First-principles data

Within r2SCAN, from the optical spectrum, Ca₃YO₄ (space group Cmmm) is found to have an intraband plasma energy ħω_p of 4.11 eV.